HSE06 hybrid DFT gives cubic GeTe a theoretical E$_g$ (direct) of 0.580 eV.